With r²SCAN on HSE06 geometries, we obtain for gallium on the magnesium site next to scandium on the magnesium site in periclase (MgO) (charge +1, spin 1/2, about C2v symmetry, nucleus: Mg with 6 O at 2.07 to 2.11 Å, 4.24 Å from the atom with the most spin, mean of 2 alike) (remark: this charge is never the stable one; the isotropic part lacks core polarization) a ²⁵Mg isotropic hyperfine coupling constant of -6.26 MHz and a b(²⁵Mg) = (A∥ − a)/2 of -0.35 MHz.